Calculated properties

Formula; Symmetry; Method; Theoretical Eg [eV]
VAgCs2Se4; Fddd; HSE06; 2.01
Sc2GeO5; C2/c; HSE06; 6.18